Simulation summary

Formula	Symmetry	Theory	Result
Ag3NiF6	P2_1/c	r2SCAN+U	volume per atom 13 Å³ per atom
K3CdIn3Br8	R-3m	r2SCAN+rVV10 shifted to the HSE06 gap	no(589 nm) 1.96; refractive index nc at 589 nm 2.01